Calculated properties

Q: What does LDA give for Cd₂SiGeP₄ [No. 82]?
A: The hole effective mass (harmonic mean over directions) is 0.237 m0.

Task: estimate the HSE12s result for LiAgIn₂Se₃S [No. 1].
Answer: hole effective mass (harmonic mean over directions) 0.460 m0, Voigt–Reuss–Hill shear modulus 16.20 GPa, E_Hill 43.00 GPa, largest normal-mode wavenumber at the simulation cell's Brillouin-zone center 340.2 cm^-1, formation energy referenced to the I-4 phases of LiAgIn₂S₄ and LiAgIn₂Se₄ 2.243 meV atom⁻¹ and Poisson's ratio (Voigt–Reuss–Hill average) 0.327

Task: estimate the optB88-vdW result for Ba₂Ag₂SeTeF₂ [No. 99].
Answer: hole effective mass (harmonic mean over directions) 0.546 m0

Task: estimate the HLE16 result for InGa₂AlO₆ [No. 148] (remark: doubtful).
Answer: hole effective mass (harmonic mean over directions) 3.341 m0

Q: What does LDA give for PoTeCl₂ [No. 12] (remark: doubtful: the gap is so narrow that the bands may be inverted)?
A: The hole effective mass (harmonic mean over directions) is 0.837 m0.

Q: What does LMBJ give for TaAlSeCl₄ [No. 5]?
A: The hole effective mass (harmonic mean over directions) is 0.650 m0.

Task: estimate the r2SCAN result for SrTeF6 [Fm-3m].
Answer: hole effective mass (harmonic mean over directions) 1.231 m0

Q: What does TM give for Sc₅GaN₆ [No. 8] (remark: doubtful)?
A: The hole effective mass (harmonic mean over directions) is 2.826 m0.

Q: What does r2SCAN+D3(BJ)-ATM give for BaGeTeO₆ [No. 188]?
A: The hole effective mass (harmonic mean over directions) is 1.681 m0.

Q: What does r2SCAN give for Ga4AlBP6 [P3m1]?
A: The hole effective mass (harmonic mean over directions) is 0.256 m0.

Q: What does r2SCAN give for AgBO₂ [No. 122] (remark: doubtful)?
A: The hole effective mass (harmonic mean over directions) is 2.314 m0.

Q: What does r2SCAN give for RbScHgBr6 [P312] (remark: doubtful)?
A: The hole effective mass (harmonic mean over directions) is 3.345 m0.

Task: estimate the rSCAN result for Li2AuI [Fm-3m].
Answer: hole effective mass (harmonic mean over directions) 0.141 m0

Q: What does r2SCAN+rVV10 give for BeAg2GeSe4 [I-42m] (remark: doubtful: the gap is so narrow that the bands may be inverted)?
A: The hole effective mass (harmonic mean over directions) is 0.161 m0.

Q: What does r2SCAN give for LuTiNO2 [I212121]?
A: The hole effective mass (harmonic mean over directions) is 0.867 m0.

Task: estimate the r2SCAN result for KRhSe₂ [No. 166].
Answer: hole effective mass (harmonic mean over directions) 1.243 m0

Q: What does LDA give for LiTiPdGa [No. 216]?
A: The hole effective mass (harmonic mean over directions) is 1.056 m0.

Q: What does r2SCAN+D3(BJ)-ATM give for Y3CuS6 [P-1] (remark: doubtful: the gap is so narrow that the bands may be inverted)?
A: The hole effective mass (harmonic mean over directions) is 0.511 m0.

Task: estimate the r2SCAN result for MgCd₂Zn₃Te₆ [No. 25].
Answer: hole effective mass (harmonic mean over directions) 0.280 m0

Q: What does r2SCAN give for CuBSSe [No. 24]?
A: The hole effective mass (harmonic mean over directions) is 0.645 m0.

Task: estimate the PBEsol result for In₃Al₂P₄Sb [No. 44] (remark: doubtful).
Answer: hole effective mass (harmonic mean over directions) 0.356 m0

Q: What does TPSS give for KBeP [No. 194]?
A: The hole effective mass (harmonic mean over directions) is 0.429 m0.

Q: What does WC give for Na₂LaBiS₄ [No. 10]?
A: The hole effective mass (harmonic mean over directions) is 0.567 m0.

Q: What does r2SCAN+D3(BJ) give for Zr₄S₂TeSe₅ [No. 1]?
A: The hole effective mass (harmonic mean over directions) is 0.249 m0 and the formation energy referenced to the Cm phases of Zr₂SSe₃ and Zr₂STe₃ is 5.574 meV atom⁻¹.